DFT results

[DFT-r2SCAN] CoScO3(121) [Pnma, orthorhombic], ISPIN = 1: ionization energy = 5.89 eV